Computed values

HfOSe [#198]
functional: r²SCAN
bulk modulus: 141 GPa

AgAu2SnTe4 [I-42m]
functional: r²SCAN+rVV10
colour CIELAB (L*): 59
colour CIELAB (a*): -2
colour CIELAB (b*): -8
colour CIELAB (C*): 8

CsRb3Cr2O8 [#164]
functional: HSE06
calculated band gap: 4.53 eV

K2PdWS4 [Fddd]
functional: r²SCAN+rVV10
mean Bader basin volume (K): 22.3 Å³
mean Bader basin volume (Pd): 21.0 Å³
mean Bader basin volume (W): 14.9 Å³
mean Bader basin volume (S): 30.8 Å³